DFT results

## MoTe2 (P-6m2, no. 187), at 2 GPa
r2SCAN+rVV10 results
median energy of optical excitations: 3.274 eV

## Al4CO4 (Cmc21)
SCAN results
median energy of optical excitations: 9.783 eV

## PbZrO3 (Amm2, no. 38)
r2SCAN meta-GGA results
median energy of optical excitations: 6.827 eV

## Ba2BiTaO6 (C2/m)
r2SCAN meta-GGA results
median energy of optical excitations: 7.082 eV

## BaSnO2 (Pmmn, no. 59)
mBEEF results
median energy of optical excitations: 5.889 eV

## tetragonal SrSnO3 (I4/mcm, no. 140), ε = -3.6% along [110], all other strain components zero
r2SCAN meta-GGA results
median energy of optical excitations: 9.948 eV
total energy per atom referenced to zero strain: 17.07 meV/atom
applied uniaxial stress (σ > 0 for tension): -11.40 GPa

## TiSHCl (R3m, no. 160)
HSE06+BSE results
median energy of optical excitations: 4.257 eV

## LiAgCrO4 (I-4, no. 82), uniaxial strain ∥ [001]: +2.4%
DFT (PBEsol) results
median energy of optical excitations: 4.182 eV
total energy per atom referenced to zero strain: 0.592 meV/atom
applied uniaxial stress (σ > 0 for tension): 0.591 GPa

## CsAgCdSe2 (I-4m2), on the lattice of CsAgCdTe2
DFT (PBEsol) results
median energy of optical excitations: 4.190 eV

## YSc3O6 (R-3, no. 148)
TASK results
median energy of optical excitations: 9.366 eV

## O3-NaScO2
TASK results
median energy of optical excitations: 9.523 eV

## AlSCl (R3m, no. 160)
HLE17 results
median energy of optical excitations: 8.982 eV